rhodium (Fm-3m), (7 7 -1) free surface, unreconstructed, vicinal to (110) by PBEsol (remark: not checked against measurements) -> electron work function 4.76 eV